First-principles data

compound  symmetry  system  functional  remark  result  expt.
tetragonal MoFeAl  I4mm, tetragonal  (100)-oriented surface, film thickness 5.7 Å  EAM (force field)  -  surface energy 1.61 J m⁻²  -
trigonal Zr6CO  P312, trigonal  -  DFT-PBE  -  mean density of states in a window of roughly ±0.4 eV centred on E_F 0.785 states/eV per atom  -
SrTiO3  P4mm  Sc substituting for Ti, 25% Sc  DFT (LDA)  doubtful  cell spin magnetic moment 0.243 μ_B; largest single-site spin moment (m_max) 0.022 μ_B  -
ThPt2Si2  P4/nmm  (100) surface, 8.5 Å film  r²SCAN+SOC  doubtful: it includes the strain energy of another functional's geometry  surface energy 1.55 J m⁻²  -
rhombohedral Hf2CN  R-3m, rhombohedral  -0.5% biaxial epitaxial strain on (0001), i.e. {111} referred to the cubic parent cell  DFT-PBE  -  mean density of states in a window of roughly ±0.4 eV centred on E_F 0.228 states/eV per atom  -
monoclinic Ga2Al3P4As  Cm, monoclinic  (010)-oriented surface, film thickness 7.8 Å  HSE06@PBE  -  calculated band gap 1.96 eV  -
monoclinic Ga4GeS8  C2/m, monoclinic  -  DFT-PBE  -  b-axis lattice constant 3.599 Å; ρ 3.304 g/cc; mean NN distance 2.329 Å; lattice parameter β (conventional cell) 129.7 deg  -
Si3CGe2  P3m1  neutral C vacancy (4-fold site), 36-atom cell, from the pure elements  PET-OMat-S (machine-learned potential)  -  ΔE_f -1.97 eV  -
MgZn4SSe4  R3m  B substituting for Zn (site 2 of 4), 1 in 12  DFT-PBEsol  -  calculated largest gap near E_F 0.931 eV; calculated energy separation between the highest filled and lowest empty states 0.000 eV  -
tetragonal ThCu2Si2  I4/mmm, tetragonal  -  DFT (LDA)  -  mean density of states in a window of roughly ±0.2 eV centred on E_F 0.302 states/eV per atom  -
hexagonal HgS  P6_3mc, hexagonal  (10-10)-oriented surface, film thickness 3.7 Å  DFT-PBE  -  calculated minimum vertical band gap 0.578 eV  bulk HgS (P3121): band gap 2.0 eV (red form)
4H-SiC  P6_3mc, hexagonal  (10-10)-oriented surface, 10.7 Å slab, dangling bonds saturated with H  HSE06@PBE  -  ionization energy 5.58 eV  -
orthorhombic ScPdSb  Imm2, orthorhombic  V_Pd^{0}, (110) biaxial strain ε = +0.75% (indexed on the ordered crystal's axes), 24 atoms per cell  DFT-PBEsol  -  mean radial displacement of the defect's first coordination shell (positive outward) -0.083 Å; maximum change in position of a host atom 0.133 Å  -
NiW  P4/mmm  (110) surface, 5.6 Å film  DFT-PBEsol  doubtful  mean density of states in a window of roughly ±0.2 eV centred on E_F 1.047 states/eV per atom  -
IrO2  P42/mnm  -  RPBE  -  mean density of states in a window of roughly ±0.4 eV centred on E_F 0.471 states/eV per atom  -
TiIrO4  -  (100) thin film, ~10 Å thick ({110} of the parent tetragonal lattice), outermost O replaced by Se  vdW-DF-C09  -  work function Φ 5.93 eV  -
W3MoSe6Te2  P3m1  Cl substituting for Te (site 2 of 2), 1 in 8  PBE+D3(BJ)  -  substitution energy -0.04 eV  -
trigonal Li6TaNb2O6  P-31m, trigonal  -  DFT-PBEsol  -  calculated band gap 0.00 eV  -
In4GaAs5  Imm2  -  DFT-PBE  -  lowest zone-centre optic mode frequency (negative when imaginary) 43.33 cm⁻¹  -
beta-Ge3N4  P63/m  (0001) surface, 4.6 Å film  revPBE+D3(BJ)  -  calculated minimum vertical band gap 0.505 eV  -
cubic LuIn3  Pm-3m, cubic  (111)-oriented surface, film thickness 10.4 Å  DFT-PBE  doubtful: it includes the strain energy of another functional's geometry  surface energy 0.59 J m⁻²  -
antifluorite Be2B  -  Ni_Be, substitution level 1/32  DFT-PBEsol  doubtful: it includes the strain energy of another functional's geometry  substitution energy -0.44 eV  -
trigonal NbWS3Te  P3m1, trigonal  W_Nb^{0}, periodic cell with 24 atoms  PBE+D3(BJ)  -  mean radial displacement of the defect's first coordination shell (positive outward) -0.054 Å; maximum change in position of a host atom 0.093 Å  -
cubic InN  F-43m, cubic  (110)-oriented surface, film thickness 10.6 Å  PBE+D3  -  calculated minimum vertical band gap 0.452 eV  bulk InN (zincblende, F-43m): band gap 0.61 eV (direct)
2H-CuAlO2  -  V_Al^{0}, 32-atom supercell, elemental reference states  MACE-MPA-0 (machine-learned potential)  -  ΔE_f 9.00 eV  -
cubic BaCaZr2O6  Fm-3m, cubic  -  rigid-ion Morse (force field)  -  polycrystalline shear modulus in the Voigt-Reuss-Hill approximation 102.1 GPa; E_Hill 258.2 GPa; highest Γ-point phonon frequency of the simulation cell 977.1 cm⁻¹; Poisson's ratio ν_H in the Hill approximation 0.264; polycrystalline longitudinal elastic wave velocity v_l 7.793 km s⁻¹; polycrystalline shear wave velocity 4.410 km s⁻¹  -
MgSn  -  (100) film, about 11 Å thick (on the ordered crystal's own axes), with Ag for the outermost Mg  DFT (LDA)  doubtful  mean density of states in a window of roughly ±0.2 eV centred on E_F 0.366 states/eV per atom  -
FeS  -  Au_Fe in a sheet, 25% Au substitution  DFT-PBEsol  -  mean density of states in a window of roughly ±0.4 eV centred on E_F 0.776 states/eV per atom  -
Al2SeS  P-6m2  neutral Se vacancy, 32-atom cell  PBE+D3(BJ)  -  calculated largest gap near E_F 0.835 eV; calculated energy separation between the highest filled and lowest empty states 0.835 eV  -
trigonal Cd3SSeTe  P3m1, trigonal  (11-20)-oriented surface, film thickness 8.7 Å  DFT-PBEsol  -  calculated band gap 1.38 eV  -
monoclinic ZnSiO3  C2/m, monoclinic  (100)-oriented surface, film thickness 11.8 Å  SevenNet-0 (machine-learned potential)  -  surface energy 1.58 J m⁻²  -
hexagonal MoTaS4  P-6m2, hexagonal  V_S^{0} (next to 3 Ta), periodic cell with 24 atoms  r²SCAN+rVV10  -  mean density of states in a window of roughly ±0.4 eV centred on E_F 0.223 states/eV per atom  -